Calculated properties

Q: What does HSE06 give for the (010) surface of Y5HfP6 in C2/m (5.9 Å film) (remark: doubtful)?
A: The work function Φ is 3.26 eV.

As measured, undoped SnSe (layered orthorhombic, Pnma) has a band gap of 0.86 eV (298 K).
Task: estimate the HSE06 result for an Al_Sn center in orthorhombic SnSe in Pnma (1 in 16).
Answer: calculated largest spacing between adjacent energy levels near the Fermi level 0.797 eV and calculated highest occupied to lowest unoccupied eigenvalue gap 0.000 eV

Task: estimate the r2SCAN result for a (11-20) slab of GaNiV in P63/mmc (6.2 Å film).
Answer: calculated band-gap energy 0.00 eV

Q: What does OFR2 give for Sn2GaLa6 in P-62m (remark: doubtful: it includes the strain energy of another functional's geometry)?
A: The formation energy from the elements is -0.62 eV atom⁻¹.

Task: estimate the r2SCAN+rVV10 result for a (1 1 0) slab of Bi2Ni2ZrMg in I-42d (10.9 Å film).
Answer: conduction band minimum below the vacuum level 4.01 eV

Q: What does MS0 give for GaRh2CaSi in I4mm (remark: doubtful: it includes the strain energy of another functional's geometry)?
A: The formation energy from the elements is -0.84 eV atom⁻¹.

Q: What does r2SCAN+D4 give for the (010) surface of Al5NAs4 in Cm (5.8 Å film)?
A: The conduction band minimum below the vacuum level is 4.70 eV.

Task: estimate the HSE06 result for ZnIrMg4 in I4/mcm.
Answer: average DOS within approximately ±0.4 eV of the Fermi level 0.353 states/eV per atom

Q: What does r2SCAN give for a v_Ru^{×} center in Ru2ScP2 in I4/mmm (25-atom cell)?
A: The mean radial displacement of the defect's first coordination shell (positive outward) is -0.098 Å and the displacement d_max of the most displaced host atom is 0.099 Å.

Q: What does HSE06 give for NiNbTi in Ima2?
A: The average DOS within approximately ±0.4 eV of the Fermi level is 0.806 states/eV per atom.

Q: What does HSE06 give for a (0 1 0) slab of Pb3SeTe2 in Pmmn (12.7 Å film)?
A: The IP is 4.80 eV.

Q: What does HSE06 give for a S_O center (4-fold site) in ZnGeO3 in Pnma (1 in 24)?
A: The calculated largest spacing between adjacent energy levels near the Fermi level is 3.193 eV and the calculated highest occupied to lowest unoccupied eigenvalue gap is 3.193 eV.